[HSE] zinc-blende SiC, Al(Si)–V(Si) pair, in the most stable geometry along its diffusion pathway (remark: the pair may not be bound; not checked against measurements): relaxation volume in charge state -1 with the Fermi level at the valence band maximum = -5.9 Å³, relaxation volume for q = -1, EF at the CBM = -5.5 Å³